When RuCaK2H6 in Fm-3m, No. 225 is calculated with r2SCAN+rVV10, the volumetric mass density is 2.96 g/cc, the E_hull (compound itself excluded from the hull) is 107 meV atom⁻¹ and the cohesive energy of the solid is 2.87 eV per atom.
When Pt6PrB2 in R-3m, No. 166 is calculated with r2SCAN, the volumetric mass density is 15.72 g/cc and the DOS at EF is 0.339 per eV per atom.
We ran r2SCAN on Ra2LaTaO6 in C2/m and found that its volumetric mass density is 8.60 g/cc, its E_hull (compound itself excluded from the hull) is -46 meV atom⁻¹ and its cohesive energy of the solid is 6.51 eV per atom.
When PdLu3 in Pnma, No. 62 is calculated with r2SCAN, the volumetric mass density is 10.33 g/cc, the E_hull (compound itself excluded from the hull) is 10 meV atom⁻¹, the cohesive energy of the solid is 4.76 eV per atom and the DOS at EF is 0.96 per eV per atom.
When Cu2ZnCl4 in Fd-3m is calculated with r2SCAN, the volumetric mass density is 4.10 g/cc and the cohesive energy of the solid is 2.90 eV per atom.
When InGe2TaO8 in C2/c is calculated with r2SCAN, the volumetric mass density is 7.45 g/cc, the E_hull (compound itself excluded from the hull) is 50 meV atom⁻¹ and the cohesive energy of the solid is 5.58 eV per atom.
We ran r2SCAN on Y2Ni6In in I41/amd and found that its volumetric mass density is 8.16 g/cc, its cohesive energy of the solid is 4.63 eV per atom and its DOS at EF is 0.834 per eV per atom.
We ran r2SCAN on BaLi2SiSe4 in I-42m, No. 121 and found that its volumetric mass density is 4.06 g/cc, its E_hull (compound itself excluded from the hull) is -13 meV atom⁻¹ and its cohesive energy of the solid is 3.92 eV per atom. When BaLi2SiSe4 (I-42m) is measured, the density is 4.16 g/cm³ (tetragonal, calculated from X-ray cell).
We ran r2SCAN on PdLaAs in P63/mmc, No. 194 and found that its volumetric mass density is 7.90 g/cc, its E_hull (compound itself excluded from the hull) is -51 meV atom⁻¹, its cohesive energy of the solid is 5.03 eV per atom and its DOS at EF is 0.12 per eV per atom.
When Be3ZnTeO7 in R3m, No. 160 is calculated with r2SCAN, the volumetric mass density is 4.54 g/cc, the E_hull (compound itself excluded from the hull) is 116 meV atom⁻¹ and the cohesive energy of the solid is 4.95 eV per atom.
We ran r2SCAN+rVV10 on double perovskite InBa2SbO6 and found that its volumetric mass density is 7.15 g/cc, its E_hull (compound itself excluded from the hull) is -90 meV atom⁻¹ and its cohesive energy of the solid is 5.19 eV per atom. Measurements on InBa2SbO6 (tetragonal) find a density of 7.33 g/cm³.
We ran r2SCAN+rVV10 on Zr6CrI12 in R-3, No. 148 and found that its volumetric mass density is 5.46 g/cc, its E_hull (compound itself excluded from the hull) is 1 meV atom⁻¹ and its cohesive energy of the solid is 4.00 eV per atom.